crystal; space group; theory; remark; result
orthorhombic Sr3GeO(100) contacted by cubic Mo3Ga(110); -; r²SCAN+rVV10 with HSE06 band edges; this method failed a lab check: a barrier's change between two metals on one substrate; "φBn 0.447 eV; φBp 0.211 eV"
P213 CoSi(110) on Fm-3m PbS(100), fit 2; -; r²SCAN+rVV10; -; "shortest interfacial contact distance 2.27 Å; interface dipole 0.939 eV"
1L-PtTe2 in contact with RuO2(110); -; r²SCAN+rVV10 with HSE06 band edges; this method failed a lab check: a barrier's change between two contacts, against spectra; "φBn 0.833 eV; φBp -0.182 eV"
tetragonal Ba4As2O(001)/hexagonal CdSe(11-20) interface; -; r²SCAN+rVV10; -; "work of separation W_sep 0.941 J/m2; shortest interfacial contact distance 2.65 Å; interface dipole -2.51 eV"
orthorhombic GeSe(100)/monoclinic TiS3(001) interface; -; r²SCAN+rVV10; -; "work of separation W_sep 0.352 J/m2; shortest interfacial contact distance 3.30 Å; interface dipole -0.324 eV"
hexagonal lanthanum disilicide (LaSi2); P6/mmm; r²SCAN; -; volume per atom 21.7 Å^3/atom
cubic GaP(110)/PbFCl-type BaHBr(001); -; r²SCAN+rVV10 with HSE06 band edges; -; "valence-band edge of GaP above that of BaHBr 0.606 eV; conduction-band edge of GaP above that of BaHBr -1.26 eV"
orthorhombic AlInN2(100) [wurtzite (11-20)]/hexagonal WSe2(0001) interface; -; r²SCAN+rVV10; -; "work of separation W_sep 0.440 J/m2; shortest interfacial contact distance 3.05 Å; interface dipole 0.256 eV"
orthorhombic Ni3B(010)/hexagonal BeO(10-10) interface; -; r²SCAN+rVV10; this method failed a lab check: work of separation; work of separation W_sep 1.86 J/m2
fcc Au(110)/pyrochlore Gd2Sn2O7(110) interface; -; r²SCAN+rVV10; -; "shortest interfacial contact distance 2.17 Å; interface dipole 0.435 eV"
CdTe(110) contacted by Dy; -; r²SCAN with HSE06 band edges; "this method failed a lab check: a barrier's change between two contacts on one III–V crystal; this method failed a lab check: a barrier's change between two nitrides or other such compounds on Si or Ge; 4f levels left out"; "φBn -0.123 eV; φBp 1.37 eV"
tetragonal SnO2(110) contacted by antifluorite Ir2P(110); -; r²SCAN+rVV10 with HSE06 band edges; this method failed a lab check: a barrier's change between two metals on one substrate; "φBn -0.0361 eV; φBp 2.89 eV"
interface of Al0.625Ga0.375N with Al0.5Ga0.5N, strained to AlN (0001); -; HSE06+SOC; -; "conduction-band edge of Al0.5Ga0.5N above that of Al0.625Ga0.375N -0.203 eV; theoretical bandgap of Al0.625Ga0.375N 4.69 eV; theoretical bandgap of Al0.5Ga0.5N 4.37 eV"
trigonal CdAs2O6(10-11)/cubic GaAs(110); -; r²SCAN+rVV10 with HSE06 band edges; -; "valence-band edge of CdAs2O6 above that of GaAs -2.73 eV; conduction-band edge of CdAs2O6 above that of GaAs 0.184 eV"
amorphous Y1O1.29N0.14 on 4H-SiC; -; r²SCAN; a learned potential made the glass; "density ρ of the insulating film 4.94 g/cm3; high-frequency dielectric constant of the insulator 4.06"
cubic ZnS(100)/cubic Cu3NbS4(100) interface, lattice match 2; -; r²SCAN+rVV10; -; shortest interfacial contact distance 2.26 Å
orthorhombic Cs2Se3(010)/cubic GaAs(100) interface; -; r²SCAN+rVV10; -; "work of separation W_sep 0.511 J/m2; shortest interfacial contact distance 2.44 Å; interface dipole -2.24 eV"
interface of Zn0.4375Cd0.5625Se with Cd0.1875Mg0.8125S0.5625Se0.4375, strained to InP (001); -; HSE06+SOC; -; "conduction-band edge of Cd0.1875Mg0.8125S0.5625Se0.4375 above that of Zn0.4375Cd0.5625Se 0.757 eV; valence-band edge of Zn0.4375Cd0.5625Se above that of Cd0.1875Mg0.8125S0.5625Se0.4375 0.881 eV; theoretical bandgap of Zn0.4375Cd0.5625Se 1.68 eV; theoretical bandgap of Cd0.1875Mg0.8125S0.5625Se0.4375 3.32 eV"
monoclinic Li3TaO4(001)/rock-salt MgO(100) interface; -; r²SCAN+rVV10; -; "work of separation W_sep 2.18 J/m2; shortest interfacial contact distance 2.04 Å; interface dipole 0.935 eV"
trigonal CaCd2Sb2(0001) contacted by fcc Cu(111); -; r²SCAN+rVV10 with HSE06 band edges; this method failed a lab check: a barrier's change between two metals on one substrate; "φBn 0.293 eV; φBp 0.286 eV"
Tl on ZnTe(001); -; r²SCAN; -; γ_int 0.184 J/m2
hexagonal ZnO(11-20)/chalcopyrite MgGeP2(100) interface; -; r²SCAN+rVV10; -; "work of separation W_sep 1.39 J/m2; shortest interfacial contact distance 1.66 Å; interface dipole -0.300 eV"
cubic CdTe(110)/cubic ZnS(110); -; r²SCAN+rVV10 with HSE06 band edges; -; "valence-band edge of CdTe above that of ZnS 1.01 eV; conduction-band edge of CdTe above that of ZnS -1.11 eV"
hexagonal LaGa2(10-12)/chalcopyrite ZnSnSb2(100) interface, lattice match 2; -; r²SCAN+rVV10; this method failed a lab check: work of separation; work of separation W_sep 1.52 J/m2